| Crystal | Symmetry | System | Theory | Remark | Surface energy [J/m2] |
|---|---|---|---|---|---|
| HgSn2As2 | P-3m1, No. 164 | (01-11) surface plane | r2SCAN+rVV10 | - | 0.44 |
| YCuAu2 | Pmmn | (001) surface | r2SCAN+rVV10 | - | 1.26 |
| Na7NbO6 | P2_13, No. 198 | (111) surface plane | r²SCAN | may be polar | 0.59 |
| VSi2N4 | P6_3/mmc, No. 194 | (0001) surface plane | r²SCAN | - | 0.05 |
| MgNi3Pd4 | P4/mmm | (001) surface | r²SCAN | - | 1.57 |
| HgI2 | P-3m1 | (10-13) surface | r2SCAN+rVV10 | perhaps lowered by a distortion | 0.18 |
| TcRu3 | Pmma, No. 51 | (201) surface plane | r²SCAN | - | 3.04 |
| LuFe4As2 | P4_2/mnm, No. 136 | (110) surface plane | r²SCAN | - | 1.37 |
| Fe2GeO5 | Ima2, No. 46 | (101) surface plane | r²SCAN | may be polar | 0.92 |
| Co4Pd12S7 | I-43m, No. 217 | (111) surface plane | r²SCAN | - | 0.59 |
| TcAs4 | C2/c, No. 15 | (001) surface plane | r²SCAN | - | 0.73 |
| V3PdAu2 | C2/m, No. 12 | (010) surface plane | r²SCAN | - | 1.44 |
| V8Mn12C5 | Pmmm, No. 47 | (001) surface plane | r²SCAN | - | 1.70 |
| LaTiN2 | P4/nmm | (103) surface | r²SCAN | - | 1.23 |
| ordered LaBeGe0.5Si0.5 | P-6m2, No. 187 | (10-12) surface plane | r²SCAN | - | 1.16 |
| Co2Pd14S7 | Fmm2, No. 42 | (100) surface plane | r²SCAN | - | 1.06 |
| LiGaBr4 | P2_1/c, No. 14 | (111) surface plane | r2SCAN+rVV10 | - | 0.18 |
| Ra4Bi2O9 | P-1 | (10-2) surface | r²SCAN | may be polar | 0.80 |
| Na2Mn2GaTe5 | C2, No. 5 | (201) surface plane | r²SCAN | - | 0.26 |
| Ni2Cu3 | P-3m1, No. 164 | (01-12) surface plane | r²SCAN | - | 1.87 |
| Sc2Au4ZnAl | P-3m1 | (0001) surface | r²SCAN | - | 1.44 |
| Zr3TaW2TcNiC4 | P4mm, No. 99 | (001) surface plane, nonmagnetic calculation | GGA-PBEsol | - | 1.92 |
| Cs3K7BaSb4 | R3m, No. 160 | (0001) surface plane | r²SCAN | perhaps lowered by a distortion | 0.25 |
| RhPdSn | Pnma, No. 62 | (100) surface plane | r²SCAN | - | 1.29 |